transition-state theory on rev-vdW-DF2//r2SCAN+rVV10 run on clean Si(001)-2x1, one subsurface Sb just under the site, reaction SiH2Cl2(g) → SiHCl2* + H* (dissociative adsorption) at the two atoms of one dimer (bare Si and bare Si), 2.36 nm² surface cell (remark: r2SCAN+rVV10 missed its lab check on barriers) finished: log10 of the rate constant of crossing the barrier in s⁻¹ (from the adsorbed state, 800 °C) = 10.8